amorphous Si3N4 with 4.3 NH2 and 4.3 NH per 100 Å² of surface, reaction N-H* + HfCpCl3 → N-Hf(C5H5)Cl2* + HCl (HfCpCl3 = trichloro(cyclopentadienyl)hafnium) at a full inhibitor layer of acetylacetone (enol) (bound by Hacac + NH2* → C5H7O2* + NH3; 3.4 per nm²), less one molecule per cell,, surface cell area 1.16 nm², p = 10 Pa
functional: transition-state theory on ωB97M-V//r²SCAN+rVV10
remark: not checked against measurements; from a constrained structure, not a true saddle; its edge-sharing tetrahedra may be unusually reactive; one patch of a glass that a learned potential made; the slab has a lower form; with estimated vibrations
Arrhenius activation energy of the reaction from the adsorbed state at 250 °C: 2.13 eV
log10 of the rate constant from the adsorbed state in s⁻¹ at 250 °C: -7.4
lg of the reactive collision probability at the surface at 250 °C: -18.1

dissociation of adsorbed SiO into adsorbed O and Si on Si-terminated tetragonal WSi2(112)
functional: harmonic transition-state theory on optB88-vdW//rev-vdW-DF2
remark: the same calculation in rev-vdW-DF2 missed its lab check on barriers
log10 k_fwd (s⁻¹) at 200 °C: 8.3
log10 k_fwd (s⁻¹) at 300 °C: 9.1
log10 k_fwd (s⁻¹) at 400 °C: 9.6
log10 of the fraction of gas-phase collisions with the surface that lead to reaction at 300 °C: 0.0

amorphous SiO2 surface bearing 4.1 Si-CH3 groups per square nanometer, etch step (*O)3Si(CH3) + HCl(g) → (*O)3SiCl + CH4(g) (HCl replacing CH3), reaction site: Si, initial bonds to O: 1.61, 1.64 and 1.66 Å, to C: 1.84 Å, bond broken: 1.84 Å, cell area: 1.45 nm²
functional: transition-state theory on r²SCAN+rVV10
remark: this method missed its lab check on barriers; may include the release of crowding strain; one patch of a glass that a learned potential made; one site of one small amorphous model
log₁₀[r(1 Torr, 25 °C)/s⁻¹] for reaction from the gas phase (r per free site): -27.8
log₁₀[r(1 Torr, 250 °C)/s⁻¹] for reaction from the gas phase (r per free site): -14.8
log₁₀[r(1 Torr, 600 °C)/s⁻¹] for reaction from the gas phase (r per free site): -7.7
decadic logarithm of the barrier-crossing rate constant in s⁻¹ from the adsorbed state at 25 °C: -24.2
decadic logarithm of the barrier-crossing rate constant in s⁻¹ from the adsorbed state at 250 °C: -8.8
decadic logarithm of the barrier-crossing rate constant in s⁻¹ from the adsorbed state at 600 °C: -0.6

zinc-blende-type Al0.75Sc0.25N alloyed with Si, with cation-site fractions of 6.25% Si and 2.08% compensating vacancies, no applied stress, one SQS realization with cell contents Al32Sc12Si3N48
functional: r²SCAN+rVV10
remark: not checked against measurements
energy above the wurtzite phase: 91.6 meV per formula unit

single Ru_Ir defect on a site 4.6 Å under the stepped (211) surface of Ir
functional: rev-vdW-DF2
remark: this method missed its lab check on pure metals
substitution energy of Ru for Ir relative to bulk Ru and bulk Ir: -0.17 eV

tetragonal pentatantalum trisilicide
functional: RPBE//rev-vdW-DF2
formation energy: -0.60 eV/atom
lab value: formation enthalpy = -76 kcal/mol (298 K)

amorphous InGaZnO4 with 6.9 OH per nm², B atom (bonded to 3 F, and to O of the surface) of intact adsorbed BF3, coverage 0.86 per nm²
functional: PBEsol ΔSCF on r²SCAN+rVV10 geometries
remark: its lab check passed, but had no case like this; one small patch, and a learned potential made the glass; the surface is metastable, as it has a lower form; partly dissociated, with a bond stretched by over 18%; a bond of the surface opens
B 1s BE (vs. E_vac of the adsorbate-free surface, one-point calibration to experiment): 198.67 eV

a-InGaZnO (In:Ga:Zn = 1:3:2) with one O atom replaced by F, parent site O, CN = 4: Ga (1.82 Å), Zn (1.99, 2.00, 2.02 Å)
functional: r2SCAN
remark: a learned potential made the glass; not checked against measurements; one site in one model
(1-/1+) transition level below the conduction band: -0.57 eV

perovskite SrTiO3 with 1 Ga for Ti and 1 interstitial H in 8 formula units, lowest arrangement found, stress-free, space group Pm, pseudocubic axes a ≤ b ≤ c
functional: LDA
remark: the same calculation in r2SCAN+rVV10 missed its lab check; functionals disagree on whether it's polar; the cell is polar, so this may be a frozen ferroelectric's response; omits the quantum motion that keeps real SrTiO3 non-polar
soft-mode wavenumber along a: 121 1/cm
frequency of the b-polarised soft phonon: 109 1/cm
soft-mode frequency (E ∥ c): 66 1/cm
soft-mode fraction of the ionic dielectric tensor component ε_ion,aa: 0.23
fraction of the b-axis ionic permittivity due to the soft mode: 0.44
Δε_soft/ε_ion along c: 0.49

CH3C(CH2)O adsorbed on the Ru (10-15) facet
functional: RPBE//rev-vdW-DF2
remark: the same calculation in rev-vdW-DF2 missed its lab check
formation energy w.r.t. CH4(g) + H2O(g) + H2(g): 2.55 eV

an NbOI2-type monolayer of NbOCl2, at +4% biaxial strain, relaxed from a polar start
functional: PBEsol
remark: not checked against measurements
lattice constant along the metal-oxygen chain axis: 4.023 Å
lattice constant along the halogen-bridged axis: 6.916 Å
out-of-plane distance Δz between the two surface atomic planes: 3.79 Å
metal dimerization (long minus short metal-metal distance across the halogen bridges): 0.888 Å
in-plane polarization P_2D: 231 pC/m
effective charge from the dipole moment per metal atom divided by its polar displacement: 8.6 e

NiSi (MnP-type), (111) twin boundary, As on Si site, substitutional at a Si site 1.6 Å from the GB plane, one solute per 1.14 nm²
functional: r2SCAN
remark: not checked against measurements
E_seg relative to a substitutional site in bulk NiSi (negative if bound): -0.31 eV

wurtzite-type CoO(0001) surface with a bridging OH coverage of 5.7 nm⁻² (model of the native oxide of Co), HfCl4 adsorbed, surface cell area 1.40 nm², p = 10 Pa
functional: transition-state theory on optB88-vdW//r²SCAN+rVV10
remark: not checked against measurements; includes a rearrangement of the surface; this method nearly closes the oxide's gap
log₁₀ of the equilibrium fractional surface coverage of the undissociated molecule at 250 °C, reactions excluded: 0.0

titanium–antimony neutral-atom pair in isolation, lowest state found, E(AB) − E(A) − E(B)
functional: scalar-relativistic Hartree-Fock
remark: not checked against measurements
pair interaction energy at an interatomic distance of 2 Å: 4.492 eV
pair interaction energy at an interatomic distance of 2.2 Å: 1.967 eV
pair interaction energy at an interatomic distance of 2.4 Å: 0.703 eV

hydroxylated monoclinic ZrO2(-111), with 4.5 bridging OH per nm², reaction O-H* + HfCp(OMe)3 → O-Hf(OMe)3* + CpH (HfCp(OMe)3 = (cyclopentadienyl)trimethoxohafnium), 1.33 nm² cell, gas at 10 Pa
functional: transition-state theory on HSE06-D3(BJ)//r²SCAN+rVV10
remark: r2SCAN+rVV10 missed its lab check on sticking probabilities
lg(k_rev/s⁻¹), T = 250 °C: 5.0
lg of the reactive collision probability at the surface at 250 °C: 0.0

hydroxylated α-Al2O3(0001) termination with 15.3 μ-OH/nm², surface O atom (bonded to 2 Al, and to Mg of the adsorbate; level with the adsorbate-free surface's top heavy atom) beside the adsorbed product of the step O-H* + MgCp2 → O-Mg(C5H5)* + CpH, coverage = 0.73/nm2
functional: r²SCAN ΔSCF on r²SCAN+rVV10 geometries
remark: its lab check passed, but had no case like this; the product may have lower forms
O 1s BE (vs. E_vac of the adsorbate-free surface, one-point calibration to experiment): 533.03 eV
O 1s chemical shift referenced to the substrate's own O 1s line: -1.21 eV
initial-state component of the O 1s binding energy shift with respect to the substrate line: -1.54 eV
final-state (screening) contribution to the O 1s binding energy shift from the substrate line: 0.33 eV

amorphous In-Ga-Zn-O (In:Ga:Zn = 2:2:1), O atom (bonded to 2 In and 1 Ga; 3.17 Å from the defect) at interstitial H (charge +1; as a hydroxyl; nearest metals Ga at 2.4 Å, Ga at 2.4 Å, In at 2.9 Å, In at 3.1 Å and Ga at 3.1 Å)
functional: r2SCAN
remark: such values missed their lab check; a learned potential made the glass
C_Q(¹⁷O): -3.91 MHz
electric field gradient asymmetry parameter: 0.84

N_Al in RuAl(110) (top surface layer, Al/Ru-terminated), off-site relaxation of N
functional: r²SCAN+rVV10 on rescaled rev-vdW-DF2 geometries
remark: the same calculation in rev-vdW-DF2 missed its lab check on pure metals; the slab may have a lower magnetic state; metastable, as the impurity lies lower away from the site
energy change on replacing one aluminum atom with nitrogen drawn from gaseous NH3 less 3/2 H2, the removed atom going to solid aluminum: 3.44 eV
E_seg (vs. equivalent site 4.2 Å deep, negative when this site is preferred): -1.39 eV

Ga dangling bond (backed by three As) with added Cl near the interface of Al2O3 on In0.5Ga0.5As(110), 0.8 Å deep in In0.5Ga0.5As from interface 2, the bottom (110) face of In0.5Ga0.5As in contact with Al2O3
functional: HISS
remark: one site in one model; the site was built around H, so may be tight; a lower structure may be missing; the passivant also bonds to other atoms; includes a wider rearrangement of the stack; not checked against measurements
passivation energy referenced to molecular Cl2 (negative = exothermic, E_F at mid-gap of In0.5Ga0.5As): -2.56 eV
passivation reaction energy (negative if exothermic) from HCl, releasing 1/2 H2 (Fermi level at mid-gap of In0.5Ga0.5As): -1.54 eV

extra H atom at an interstitial site near the amorphous ZrO2/amorphous SiO2 interface, on the a-SiO2 side, 1.3 Å from interface 1, bonds: 1 O at charge +1, 1 Si at charge -1
functional: r2SCAN
remark: one site in one model; the H stays a proton, with its electrons on the stack's own atoms; its depth differs with its charge; the same calculation in HSE06 missed its lab check
effective electron correlation energy, U_eff, of the defect in charge state 0: -2.99 eV

bcc Mo(110) with one adsorbed Ti atom per cell, 112 Å² surface cell
functional: LAK + Boltzmann transport
remark: the same calculation in r2SCAN missed its lab check
drift-momentum loss fraction 1 − p on electron scattering (specular = 0): 0.432
resistivity increase due to surface scattering times film thickness, per surface, for thick films, averaged over the direction of current flow: 4.71 μΩ cm nm
Δρ·d per surface, thick-film limit, I ∥ [001]: 5.65 μΩ cm nm
Δρ·d per surface, thick-film limit, I ∥ [1-10]: 3.76 μΩ cm nm
diffuse-scattering cross-section of a single defect: 38.1 Å²
defect-induced increase in the resistivity-thickness product, scaled to a defect density of 1 nm⁻²: 4.14 μΩ cm nm

vapor-phase ligand metathesis of WOCl4 with SiH2I2 giving WOCl3I and SiH2ClI
functional: PW6B95-D3(BJ)//ωB97X-D3(BJ)
remark: not checked against measurements
ΔH_r(T = 298 K): -6.4 kJ/mol

gaseous TaOF⁺, doublet, cation of: fluorooxotantalum
functional: ωB97X-D3(BJ)
harmonic normal-mode frequency no. 1 of 3 counted from the lowest: 275 1/cm
harmonic normal-mode frequency no. 2 of 3 counted from the lowest: 766 1/cm
harmonic normal-mode frequency no. 3 of 3 counted from the lowest: 1119 1/cm

Cu2O(100) with 5.6 bridging OH per nm² (a model of copper's native oxide), MoCl5 adsorbed on a full inhibitor layer of acetylacetone (enol) (bound by Hacac + OH* → C5H7O2* + H2O; 2.8 per nm²), less one molecule per cell,, 1.43 nm² cell, gas at 10 Pa
functional: transition-state theory on HSE06-D3(BJ)//r²SCAN+rVV10
remark: not checked against measurements; with estimated vibrations
log₁₀ of the equilibrium fractional surface coverage of the undissociated molecule at 400 °C, reactions excluded: 0.0